Hf2SiGeO8 (Imm2); LAK; orientationally averaged effective hole mass (harmonic average) 1.748 m_e
HfWO5 (C2); AM05 (remark: doubtful); orientationally averaged effective hole mass (harmonic average) 3.273 m_e
CsRbBr8 (Pc); AM05 (remark: doubtful); orientationally averaged effective hole mass (harmonic average) 3.613 m_e
3R-YCuO$_2$, at 1.5 GPa; AM05 (remark: doubtful); orientationally averaged effective hole mass (harmonic average) 1.566 m_e
Mo1 S3 Se1 W1 (P3m1), -1% biaxial strain in the (0001) plane; GFN1-xTB (tight binding); orientationally averaged effective hole mass (harmonic average) 0.765 m_e; strain energy per atom 2.286 meV per atom; avg. in-plane stress (+ = tension) -2.115 GPa
Ca1 O6 Sr1 Ti2 (I$\bar{4}$2m); GGA-PBEsol (remark: doubtful); orientationally averaged effective hole mass (harmonic average) 1.880 m_e
CaZn2P2 (P-3m1), -0.75% biaxial strain in the (11-20) plane; GGA-PBEsol; orientationally averaged effective hole mass (harmonic average) 0.218 m_e; strain energy per atom 1.210 meV per atom; avg. in-plane stress (+ = tension) -1.248 GPa
Al4 Co1 Mg1 O8 (F$\bar{4}$3m); AM05; orientationally averaged effective hole mass (harmonic average) 3.917 m_e; maximum site-projected spin moment 2.521 Bohr magnetons
beta-YPS (C2/m); r²SCAN (remark: doubtful: the differences between the cells may be largely numerical noise or rounding); orientationally averaged effective hole mass (harmonic average) 2.646 m_e
Al2 Se1 Te1 (R3m); RPBE+D3; orientationally averaged effective hole mass (harmonic average) 0.395 m_e
Li4SrSe2Br2 (P4/mmm), -0.75% uniaxial strain along [110]; GGA-PBE; orientationally averaged effective hole mass (harmonic average) 0.862 m_e; strain energy per atom 0.208 meV per atom; stress along the uniaxial loading direction (positive for tension) -0.303 GPa
Bi2 Hf4 Li1 Na1 O12 (Pm); GGA-PBEsol; orientationally averaged effective hole mass (harmonic average) 0.931 m_e
In5 N8 Y3 (Cmm2), +2.4% biaxial strain in the (001) plane; DFT-LDA (remark: doubtful); orientationally averaged effective hole mass (harmonic average) 0.516 m_e; strain energy per atom 16.09 meV per atom
Br5 Cl1 Cs2 Pb2 (Fmm2); GGA-PBEsol; orientationally averaged effective hole mass (harmonic average) 0.220 m_e
Mo2STe3 (Imm2); r2SCAN+rVV10; orientationally averaged effective hole mass (harmonic average) 1.426 m_e
Al2SeS (Pmn21); GGA-PBE; orientationally averaged effective hole mass (harmonic average) 0.871 m_e